{"compound": "In-Ga-O in the amorphous phase (In:Ga at. ratio 3:1)", "system": "O atom (bonded to 1 In and 2 Ga; 3.27 Å from the defect) at an O vacancy (charge +2; the missing O was bonded to 3 In and 1 Ga; nearest metals In at 2.4 Å, In at 2.4 Å, In at 2.7 Å, Ga at 3.0 Å and Ga at 3.5 Å)", "method": "HSE06 on r2SCAN geometries", "remark": "such values missed their lab check; a learned potential made the glass; includes a lasting rearrangement of the glass", "¹⁷O C_Q [MHz]": 6.23}
{"compound": "gas-phase transition state leading from SiCl(CH3)3 + Si(NH2)(OSiH3)3 to Si(CH3)3(NH2) + SiCl(OSiH3)3", "system": "singlet path, step 2 of 2; second reactant: a molecular model of an amino group on oxide; surface modeled: silicon oxynitride", "method": "ωB97X-D3(BJ)", "Si–Cl distance (bond formed in the reaction) [Å]": 2.70, "MBO of the Si–Cl bond that forms in the reaction": 0.38}
{"compound": "antipolar Pbca phase of HfO2 with 6.25% of the cations replaced by La, another 6.25% by Al and 3.12% of the O atoms removed for charge compensation", "system": "cell and ions relaxed to zero stress, single Hf28La2Al2O62 SQS cell", "method": "HSE06 on r2SCAN+rVV10 geometries", "remark": "not checked against measurements; the polar phase is strongly distorted", "energy of the highest filled state with respect to the polar Pca2_1 phase's, with the anions as the alignment reference [eV]": -0.02, "CBM position referenced to the CBM of the polar Pca21 phase, using anion alignment [eV]": 0.32}
{"compound": "polar o-HfO2 with 6.25% of the cations replaced by Ce", "system": "coherently strained (001) film, +1% biaxial, disorder represented by one Hf30Ce2O64 quasirandom cell, single ferroelectric domain, 1-axis long, 3-axis parallel to the fluorite-referenced polarization", "method": "DFT (PBEsol)", "remark": "not checked against measurements", "effective piezoelectric coefficient d33,f of a clamped film along the film normal [pm/V]": -4.74}